Formula; Symmetry; Case; Theory; Remark; Result
monoclinic HfO2; P2_1/c, monoclinic; Sc_Hf–Mg_Hf pair, most favourable atomic arrangement for each defect charge; DFT-HSE06; "its two charges lie on unlike sites or axes; not checked against measurements"; "(0/-1) defect level above the top of the valence band 1.01 eV; pressure coefficient of the (0/-1) transition level relative to the valence band maximum -8 meV/GPa; pressure coefficient of EC − ε(0/-1) 8 meV/GPa"
otherwise clean (10-10)-oriented InN surface; -; "reaction H2(g) + Cl* → H* + HCl(g) (exchange with a surface group; the molecule's H atom bonds to the surface group's Cl atom, and the rest of the molecule stays on the surface) at a surface In atom, co-adsorbed H on an adjacent N, slab supercell with 1.61 nm² surface area per side"; HSE06-D3(BJ)//r2SCAN+rVV10; not checked against measurements; "E_ads before reaction (negative = bound) -0.12 eV; reaction energy ΔE, separated reactants → separated products 1.29 eV; product-complex energy relative to the separated reactants (products adsorbed, not yet desorbed) 0.95 eV; desorption energy of the gaseous product 0.33 eV"
α-cristobalite SiO2(101) bearing 4.9 single silanols per nm² plus 2.5 added HF per nm²; -; one impact of a neutral 50 eV Ar atom, θ = 0° from the surface normal, impact parameter b = 1.30 Å (O, depth 1.1 Å) and 0.26 Å (Si, depth 2.1 Å), T_slab = 0 K, depth = 0 at the topmost host atom, negative above; r2SCAN molecular dynamics; one trajectory, not a mean; "kinetic energy of the target slab 26.2 fs into the simulation 2.79 eV; kinetic energy of the target slab 32.1 fs into the simulation 13.86 eV; kinetic energy of the target slab 50.3 fs into the simulation 22.36 eV; kinetic energy of the target slab 128.3 fs into the simulation 10.05 eV; kinetic energy of the target slab 208.8 fs into the simulation 10.92 eV; kinetic energy of the target slab 262.2 fs into the simulation 9.03 eV"
hexagonal MoP; P-6m2, hexagonal; free-standing [2-1-10] nanowire (d = 1.21 nm), 26 atoms per unit cell, composition Mo13P13; RPBE on rescaled r2SCAN geometries; functionals differ widely on its moments; "max. site magnetic moment 0.74 μB; minimum local magnetic moment (negative if antiparallel to the largest) -0.03 μB; Σμ_i over all atoms in the 26-atom cell 2.93 μB"
RuCl2(CO)3* → RuCl2(CO)2* + CO* on CH3-precovered Ru(0001) (3.9 CH3/nm²); -; A = 1.02 nm²; rev-vdW-DF2; "this method missed its lab check on clean surfaces' barriers; it may split as it lands"; Ea from the adsorbed reactant 0.26 eV
gaseous V(O)Et3; -; name: triethyloxovanadium; PBE0-D3(BJ)//ωB97X-D3(BJ); not checked against measurements; "vertical ionization energy 9.06 eV; IE_ad (rearranged cation structure) 6.26 eV; electron affinity at the fixed neutral geometry 0.77 eV; adiabatic electron affinity (EA_a) 1.41 eV; vertical photodetachment energy of the anion 1.85 eV"
interstitial O near the monoclinic HfO2(001)/amorphous SiO2 interface; -; distance to interface 1 = 5.5 Å, in a-SiO2, CN(O) = 1 at q = +2, CN(Si) = 2 at q = -2; DFT-HSE06; "one site in one model; a metastable level; includes a wider rearrangement of the stack; the defect moves or rebonds away from this site; its depth differs with its charge; this method missed its lab check"; "Et − EV (+2/+1, m-HfO2) 2.52 eV; EC(m-HfO2) − E(+2/+1) 3.16 eV; (+2/+1) charge transition level above the a-SiO2 VBM 3.07 eV; depth of the (+2/+1) defect level below the conduction band edge of amorphous SiO2 4.41 eV; Et − EV (0/-1, m-HfO2) 3.43 eV; EC(m-HfO2) − E(0/-1) 2.25 eV"
Si-H bond cleavage of cluster SiH(GeH3)2-H (SiGe model) by H2O(aq) helped by H3PO4; -; adduct-free direct pathway, 1 M etchant, 3 added explicit waters; ωB97M-V/SMD//B3LYP-D4; "this method missed its lab check; the change with temperature is unreliable"; "ΔG‡ at 80 °C (maximum rise in G from the reactants or any prior minimum) 150.2 kJ/mol; log10 of the pseudo-first-order Eyring rate constant per bond in s⁻¹ at 80 °C and 1 mol/L etchant -9.4; ΔG‡ at 160 °C (maximum rise in G from the reactants or any prior minimum) 166.1 kJ/mol; log10 of the pseudo-first-order Eyring rate constant per bond in s⁻¹ at 160 °C and 1 mol/L etchant -7.1"